Task: estimate the r2SCAN meta-GGA result for an O atom (bonded to 1 In and 3 Zn; to 2 In and 2 Zn without the defect; 2.71 Å from the defect) at interstitial H (charge +1; as a hydroxyl; nearest metals Zn at 2.3 Å, Ga at 2.4 Å, Zn at 2.8 Å, Zn at 2.9 Å and Zn at 3.1 Å) in amorphous InGaZnO4 of low density (5.53 g/cm³) (remark: not checked against measurements; a learned potential made the glass; without the cell's charged background, about 0.2 eV higher per unit of positive charge; with the core hole its sign may differ).
Answer: initial-state O 1s binding-energy shift (relative to its element's mean in the defect-free film) 0.05 eV and initial-state O 1s binding-energy shift (relative to the same atom without the defect) 0.24 eV